DFT results

single-layer PtS2/TiC(100)
functional: r²SCAN+rVV10
unrelaxed work of separation W_sep: 0.738 J/m2
interfacial spacing: 2.62 angstrom
WF of the contact: 4.62 eV
vacuum level with the sheet relative to that without it: 0.364 eV

orthorhombic Ag2SeO4(001) with a trigonal SnSe2(0001) overlayer
functional: r²SCAN+rVV10
W_sep: 0.364 J/m2
shortest nearest-neighbor distance across the interface: 2.93 angstrom
interface dipole potential: -0.585 eV

cubic SnF3(110) with a hexagonal MoSe2(0001) overlayer
functional: r²SCAN+rVV10
W_sep: 0.204 J/m2
shortest nearest-neighbor distance across the interface: 3.10 angstrom
interface dipole potential: -0.0887 eV

Si/Si0.90625Sn0.09375 on Si0.25Ge0.75(001)
functional: HSE06 with spin–orbit coupling
calculated energy gap of Si: 0.627 eV

tetragonal MoSi2(001) deposited on orthorhombic P2O5(100)
functional: r²SCAN+rVV10 with HSE06 band edges
remark: this method failed a lab check: a barrier's change between two metals on one substrate
Schottky barrier to the conduction band: 1.09 eV
Schottky barrier to the valence band: 6.51 eV

film of cubic InP(110) on cubic ZnTe(110)
functional: r²SCAN+rVV10 with HSE06 band edges
valence band discontinuity ΔE_v (positive if higher in InP): -0.378 eV
conduction band discontinuity ΔE_c (positive if higher in InP): -1.03 eV

film of K2NiF4-type Ba2ZrS4(001) on orthorhombic Ca2SiO4(100)
functional: r²SCAN+rVV10 with HSE06 band edges
valence band discontinuity ΔE_v (positive if higher in Ba2ZrS4): 1.44 eV
conduction band discontinuity ΔE_c (positive if higher in Ba2ZrS4): -3.13 eV

C2/c Y2MoO6(100) on P-43m Cu3NbS4(100), fit 2
functional: r²SCAN+rVV10 with HSE06 band edges
valence band discontinuity ΔE_v (positive if higher in Y2MoO6): -1.29 eV
conduction band discontinuity ΔE_c (positive if higher in Y2MoO6): -0.534 eV

R-3m NiBr2(0001) on P63mc ZnO(10-10)
functional: r²SCAN+rVV10
W_sep: 0.393 J/m2
shortest nearest-neighbor distance across the interface: 3.23 angstrom
interface dipole potential: -0.333 eV

Sr5Ga6O14 [P21/c, #14]
functional: HSE
calculated minimum direct energy gap: 4.76 eV
calculated E_g (with SOC): 4.76 eV

interface of In0.5Ga0.5As with In0.125Ga0.875As, pseudomorphic on InP(001)
functional: HSE06 with spin–orbit coupling
conduction band discontinuity ΔE_c (positive if higher in In0.125Ga0.875As): 0.102 eV
valence band discontinuity ΔE_v (positive if higher in In0.5Ga0.5As): -0.138 eV
calculated energy gap of In0.5Ga0.5As: 0.652 eV
calculated energy gap of In0.125Ga0.875As: 0.616 eV

film of tetragonal FeF2(101) on grossite CaAl4O7(100)
functional: r²SCAN+rVV10 with HSE06 band edges
valence band discontinuity ΔE_v (positive if higher in FeF2): 2.22 eV
conduction band discontinuity ΔE_c (positive if higher in FeF2): 0.0526 eV

Fm-3m CaF2(110) on C2/c Y2MoO6(100)
functional: r²SCAN+rVV10 with HSE06 band edges
valence band discontinuity ΔE_v (positive if higher in CaF2): -3.83 eV
conduction band discontinuity ΔE_c (positive if higher in CaF2): 2.33 eV

BeTe(001)/NiGe interface
functional: r²SCAN
specific interfacial energy: 1.20 J/m2

Cd2Sn2As3N(001) [C2, #5]
functional: r²SCAN
E_surf: 0.62 J/m2

P63/mmc Co(10-10) on P-3m1 La2O2S(01-11)
functional: r²SCAN+rVV10 with HSE06 band edges
remark: this method failed a lab check: a barrier's change between two metals on one substrate
Schottky barrier to the conduction band: 1.30 eV
Schottky barrier to the valence band: 2.78 eV

P4/mmm TaRu(110) on P63mc InN(10-10)
functional: r²SCAN+rVV10 with HSE06 band edges
remark: this method failed a lab check: a barrier's change between two metals on one substrate
Schottky barrier to the conduction band: -0.787 eV
Schottky barrier to the valence band: 1.47 eV

cubic HfN(100) with a hexagonal Ru(0001) overlayer
functional: r²SCAN+rVV10
W_sep: 3.49 J/m2
shortest nearest-neighbor distance across the interface: 2.17 angstrom
contact potential V_c: 3.01 eV

double-layer ScAgP2S6
functional: r²SCAN+rVV10
normal stiffness per unit area: 41.0 GPa/nm
shear stiffness K_s: 14.5 GPa/nm
interlayer distance between facing atomic planes: 3.14 angstrom

orthorhombic CuTe(001) deposited on cubic GaP(110)
functional: r²SCAN+rVV10 with HSE06 band edges
remark: this method failed a lab check: a barrier's change between two metals on one substrate
Schottky barrier to the conduction band: 1.44 eV
Schottky barrier to the valence band: 0.772 eV

Fm-3m Na2O(111) on F-43m BAs(111)B, fit 2
functional: r²SCAN+rVV10 with HSE06 band edges
valence band discontinuity ΔE_v (positive if higher in Na2O): -3.45 eV
conduction band discontinuity ΔE_c (positive if higher in Na2O): -1.62 eV

anosovite-type Ta3N5(001) with an orthorhombic Hf3AlN(001) overlayer
functional: r²SCAN+rVV10
shortest nearest-neighbor distance across the interface: 2.09 angstrom
interface dipole potential: 0.522 eV

R-3m CuInO2(11-20) on Pca21 Bi2MoO6(110)
functional: r²SCAN+rVV10 with HSE06 band edges
valence band discontinuity ΔE_v (positive if higher in CuInO2): 1.49 eV
conduction band discontinuity ΔE_c (positive if higher in CuInO2): 0.136 eV

film of tetragonal PbTiO3(210) on tetragonal SrHBr(001)
functional: r²SCAN+rVV10 with HSE06 band edges
valence band discontinuity ΔE_v (positive if higher in PbTiO3): 0.802 eV
conduction band discontinuity ΔE_c (positive if higher in PbTiO3): -1.12 eV